{"formula": "SrCaHf2O6", "sg": "R3, no. 146", "xc": "PBE0", "ΔHf [eV atom⁻¹]": -3.46}